Calculations on Cd on the In site in Ga₂InN₃ (Pmn2₁) (substituted fraction x = 1/4) with r2SCAN (remark: doubtful: the moment doesn't fit the electron count, so bands are partly filled on this k-mesh) yield a net spin moment of the cell of 0.511 μB and a largest spin moment on one atom of 0.141 μB.
With r2SCAN, we obtain for Ta on the Co site in Co₃Si (P6₃/mmc) (substituted fraction x = 1/18) a density of states within about 0.4 eV of the Fermi level of 1.004 states/eV per atom.
Calculations on the (110) surface of ScNi2Zn (P4/mmm) (8.8 Å film) with r2SCAN yield a mean distance to the nearest neighbour of 2.489 Å, a distance between the film's outermost nuclei of 7.020 Å and a shortest distance between two atoms of 2.391 Å.
With r2SCAN, we obtain for Bi₃In₄LaO₁₂ (Pm) (remark: doubtful) a hole mass (harmonic mean over directions) of 3.909 m_e.
With PBEsol, we obtain for Ti on the Cr site in Cr₄CuInS₈ (F-43m) (substituted fraction x = 1/8) a lattice constant a of 9.950 Å, a mean distance from the doped site to its 6 nearest neighbours of 2.440 Å and a change in volume per atom of -0.393 %.
Calculations on As₄Hf₂Ni₂Pd₂Zr (Fmm2) with r2SCAN+rVV10 yield a volume of 18 Å³/atom.
With r2SCAN, we obtain for Sc4AgCu (P4/mmm) a volume of 21 Å³/atom.
Calculations on K on the Sr site (6-fold site) in MoO₆Sr₄ (R-3c) (substituted fraction x = 1/16) with LDA yield a density of states within about 0.4 eV of the Fermi level of 0.374 states/eV per atom, a spin polarisation near the Fermi level of 54.92 %, a net spin moment of the cell of 6.978 μB and a largest spin moment on one atom of 1.510 μB.
Calculations on ordered InP₀.₂As₀.₈ (Imm2) with WC (remark: doubtful: it includes the strain energy of another functional's geometry) yield a formation energy of -0.2 eV/atom.
With LDA, we obtain for a neutral Te antisite on the Sb site in a sheet of BiSbSnTe₄ (28-atom supercell) (remark: doubtful: the moment doesn't fit the electron count, so bands are partly filled on this k-mesh) a net spin moment of the cell of 0.540 μB and a largest spin moment on one atom of 0.174 μB.
With HSE06, we obtain for Al₃NiRh₂ (P4/mmm) (remark: doubtful: it includes the strain energy of another functional's geometry) a formation energy of -1.1 eV/atom.
Calculations on the (110) surface of Y2PdGa (P4/mmm) (9.9 Å film) with r2SCAN yield a work function of 3.4 eV.